First-principles data

Crystal & Space group & System & Theory & Remark & Energy of formation [eV per atom] & observed \\
\hline
Na$_{2}$CuBr$_{3}$ & P$\bar{3}$m1, trigonal & - & DFT (PBEsol) & - & -1.2 & - \\
BiRuO$_{3}$ & R3m, rhombohedral & - & r2SCAN meta-GGA & - & -1.0 & - \\
Sr$_{2}$ZrNbO$_{6}$ & P4/mmm, tetragonal & relaxed from P4/mmm & MACE-MPA-0 (machine-learned potential) & - & -3.1 & - \\
wurtzite boron arsenide & - & - & DFT (PBE) & - & 0.0 & - \\
NbCrSi & P-62m & - & DFT (PBE) & - & -0.5 & - \\
AgCuNiSn & F-43m & - & DFT (PBE) & - & 0.2 & - \\
Si$_{3}$GeO$_{8}$ & C2, monoclinic & - & SevenNet-l3i5 (machine-learned potential) & - & -2.5 & - \\
yttrium orthoaluminate & I4/mcm, tetragonal & - & vdW-DF-cx & doubtful: it includes the strain energy of another functional's geometry & -3.7 & YAlO3 (perovskite, Pnma): formation enthalpy -1813.4 kJ/mol (298 K) \\
ZrMoCu6 & Pmm2 & - & WC & doubtful: it includes the strain energy of another functional's geometry & 0.1 & - \\
Ge$_{2}$Bi$_{2}$Te & - & freestanding sheet & DFT (PBEsol) & - & 0.3 & - \\
Pb3HgTe4 & R3m & - & SevenNet-0 (machine-learned potential) & - & -0.3 & - \\
HfZrSi$_{2}$O$_{8}$ & I$\bar{4}$m2, tetragonal & - & DFT (PBEsol) & - & -3.3 & - \\
CoAuCu$_{2}$Sn$_{4}$ & P3m1, trigonal & - & DFT (PBEsol) & - & 0.0 & - \\
dicobalt silicide & P6$_{3}$/mmc, hexagonal & - & vdW-DF-cx & doubtful: it includes the strain energy of another functional's geometry & -0.4 & Co2Si (Co2Si type, orthorhombic, Pnma): formation enthalpy -27.6 kcal/mol, or -0.399 eV/atom \\
Ge$_{3}$Si$_{3}$N$_{8}$ & C2, monoclinic & - & MS2 & doubtful: it includes the strain energy of another functional's geometry & -0.5 & - \\
Pb2RuSnO6 & P4/mmm & - & SevenNet-l3i5 (machine-learned potential) & - & -1.1 & - \\
WMoSe$_{4}$ & P2$_{1}$/m, monoclinic & - & DFT (PBE) & doubtful: it includes the strain energy of another functional's geometry & -0.5 & - \\
RbCrOF$_{3}$ & Pbam, orthorhombic & - & PBE+U & - & -2.6 & - \\
BiSbPI & P3m1, trigonal & - & DFT-LDA & doubtful: it includes the strain energy of another functional's geometry & -0.2 & - \\
Pb2ZrNbO6 & P4/mmm & - & DFT (PBEsol) & - & -2.3 & - \\
WMo$_{3}$S$_{8}$ & Pmm2, orthorhombic & - & PET-OMat-S (machine-learned potential) & doubtful: it includes the strain energy of another functional's geometry & -0.9 & - \\
Ca$_{2}$SbCl & P3m1, trigonal & - & PET-MAD-S 1.6 (machine-learned potential) & - & -1.7 & - \\
Nb2S3Se & Pm & - & DFT (PBE) & doubtful: it includes the strain energy of another functional's geometry & -1.0 & - \\
MgZnO$_{2}$ & Cm, monoclinic & ordering with Cm symmetry, 56% of pairs unlike & DFT (PBEsol) & - & -2.1 & - \\
Sn4C3Ge & Amm2 & - & DFT (PBE) & - & 0.8 & - \\
WV3O8 & Cmmm & - & DFT (PBE) & - & -2.3 & - \\
Nb$_{3}$Ta$_{3}$Al$_{2}$ & Pmm2, orthorhombic & - & DFT (PBEsol) & - & -0.1 & - \\
tin disulfide & Fd$\bar{3}$m, cubic & - & PET-OMat-S (machine-learned potential) & - & -0.4 & SnS2 (P-3m1): formation enthalpy -167 kJ/mol (298 K) \\
tetragonal Sr2HfNbO6 & P4/mmm & - & SCAN & doubtful: it includes the strain energy of another functional's geometry & -3.4 & - \\
trigonal Sb$_{4}$GeTe$_{7}$ & - & - & r2SCAN+rVV10 & - & -0.1 & formation enthalpy -0.11687 eV/atom (layered tetradymite-like, 298 K, silver-saturated, extrapolated from 455-505 K, EMF of galvanic cells) \\
thallium gallium telluride & R$\bar{3}$m, rhombohedral & - & PET-OMAD-S (machine-learned potential) & - & -0.2 & - \\
Ni3Fe & P-6m2 & - & DFT (PBE) & - & 0.0 & - \\